Crystal & Theory & Remark & Result \\
\hline
AuAl$_{2}$(111)–1L WS$_{2}$ interface & r2SCAN+rVV10 with HSE06 band edges & this method failed a lab check: a barrier's change between two contacts, against spectra & E$_{c}$ − E$_{F}$ at the interface 0.568 eV; E$_{F}$ − E$_{v}$ at the interface 1.50 eV \\
Pt(111)–1L MoS$_{2}$ interface & r2SCAN+rVV10 with HSE06 band edges & this method failed a lab check: a barrier's change between two contacts, against spectra & E$_{c}$ − E$_{F}$ at the interface 0.896 eV; E$_{F}$ − E$_{v}$ at the interface 1.18 eV \\
γ′-Cu$_{3}$Al(021) deposited on trigonal CaZn$_{2}$As$_{2}$(0001), lattice match 2 & r2SCAN+rVV10 with HSE06 band edges & this method failed a lab check: a barrier's change between two metals on one substrate & E$_{c}$ − E$_{F}$ at the interface 0.904 eV; E$_{F}$ − E$_{v}$ at the interface 0.310 eV \\
Fm-3m Al(111) on R-3m MgCN2(01-12) & r2SCAN+rVV10 with HSE06 band edges & this method failed a lab check: a barrier's change between two metals on one substrate & E$_{c}$ − E$_{F}$ at the interface 2.29 eV; E$_{F}$ − E$_{v}$ at the interface 2.74 eV \\
Fm-3m Al(100) on Fm-3m MnO(100) & r2SCAN+rVV10 with HSE06 band edges & this method failed a lab check: a barrier's change between two metals on one substrate & E$_{c}$ − E$_{F}$ at the interface 1.16 eV; E$_{F}$ − E$_{v}$ at the interface 1.85 eV \\
P63/mmc Er(0001) on F-43m CdTe(110) & r2SCAN+rVV10 with HSE06 band edges & this method failed a lab check: a barrier's change between two metals on one substrate; 4f levels left out & E$_{c}$ − E$_{F}$ at the interface 0.0433 eV; E$_{F}$ − E$_{v}$ at the interface 1.25 eV \\
bixbyite-structured In$_{2}$O$_{3}$(110)–TiN(001) interface & r2SCAN+rVV10 with HSE06 band edges & - & E$_{c}$ − E$_{F}$ at the interface -0.519 eV \\
fcc Pd(111) deposited on orthorhombic AlInN$_{2}$(010) [wurtzite (10-10)], lattice match 2 & r2SCAN+rVV10 with HSE06 band edges & this method failed a lab check: a barrier's change between two metals on one substrate & E$_{c}$ − E$_{F}$ at the interface 1.16 eV; E$_{F}$ − E$_{v}$ at the interface 1.35 eV \\